First-principles data

When orthorhombic Al3MgB8 (space group Pmmm, orthorhombic) (+2.4% biaxial strain in the (001) plane) is calculated with GGA-PBE, the DOS near E_F (about ±0.4 eV) is 0.120 states/eV per atom, the E(ε) − E(0) is 13.79 meV atom⁻¹ and the average in-plane stress (σ_xx + σ_yy)/2 (tensile > 0) is 10.03 GPa.
We ran DFT-LDA on monoclinic ordered Ta0.25Nb0.75P (space group C2, monoclinic) (-2% uniaxial strain along [100]) and found that its volume per atom is 15.2 A^3/atom.
We ran GGA-PBEsol on M'-TaYO4 (-0.5% biaxial strain in the (100) plane) and found that its harmonic average of the effective mass of holes over crystal directions is 1.820 m_0, its E(ε) − E(0) is 0.671 meV atom⁻¹ and its average in-plane stress (σ_xx + σ_yy)/2 (tensile > 0) is -1.394 GPa.
We ran GGA-PBE on monoclinic GeSiN2O (space group Cm, monoclinic) (-0.5% uniaxial strain along [100]) and found that its distance from N to its farthest first-shell neighbor is 1.852 Å and its avg. transverse strain ε_T is 0.083 %.